Ti2S (Pnnm) | DFT (r2SCAN) | CIELAB a* − b* -1.1
ThSi2-type yttrium disilicide (I4_1/amd) | DFT (r2SCAN) | CIELAB a* − b* -7.9
Sr2AgIn3 (Cm) | DFT (r2SCAN) | CIELAB a* − b* -6.9
HfGe (Pnma) | r²SCAN+rVV10 | CIELAB a* − b* -3.4
LaCuSi (P6_3/mmc) | DFT (r2SCAN) | CIELAB a* − b* 4.2
La2Ni3ZnSi4 (P-4m2) | DFT (r2SCAN) | CIELAB a* − b* 3.9
Ni3GeS (Pnma), wavelength: 633, thickness: 10 | r²SCAN+rVV10 | CIELAB a* − b* -4.9
Zr3Ti2Ge3 (P6_3/mcm) | r²SCAN+rVV10 | CIELAB a* − b* -7.1